We ran r2SCAN+rVV10 on AlYPd2 (P4/mmm) (lattice parameters set to MgYPd2 values) and found that its calculated band gap is 0.00 eV.
We ran r2SCAN meta-GGA on BaSr3O4 (Pm-3m) (+1% isotropic strain within the (001) plane) (remark: without LO-TO splitting) and found that its highest zone-center phonon frequency is 310 cm-1.
When Ge3Sn (P-6m2) is calculated with r2SCAN meta-GGA, the density is 5.409 g/cm³, the mean distance to the nearest neighbour is 2.498 Å, the lattice constant a is 4.175 Å, the lattice constant c is 13.69 Å and the mean distance from the Sn site to its 4 nearest neighbours is 2.657 Å.
We ran r2SCAN meta-GGA on SrCa3Ag6Ge2 (R3m) and found that its density is 6.123 g/cm³, its mean distance to the nearest neighbour is 2.920 Å, its lattice constant a is 5.607 Å, its lattice constant c is 29.89 Å and its mean distance from the Ge site to its 6 nearest neighbours is 2.934 Å.